Simulation summary

Within r2SCAN+rVV10, one triplet O2 molecule in low-density amorphous SiO₂ (at one cell's bottleneck, centred 3.19 Å from the nearest atom of the undisturbed glass, closest contact O to O 3.19 Å, at the transition state) (remark: the glass is a bond-switching model; the search can miss sites where the gas takes an electron or reacts; what the saddle joins is unconfirmed; the top is approximate, as no saddle converged) is found to have a sum of the net Bader charges of the molecule's atoms of -0.01 e, a molecular spin moment ratio μ_mol/μ_free of 1, an intramolecular bond distance of 1.225 Å, a Δr_max of the host atoms of 0.01 Å and a strain energy stored in the glass of 0.00 eV.